KMo2S4 [P-1] was studied in r²SCAN, where its computed smallest valence-to-conduction band separation at the same k-point equals 0.55 eV.
K2PaNbO6 [Fm-3m] was studied in HSE06, where its computed smallest valence-to-conduction band separation at the same k-point equals 4.32 eV.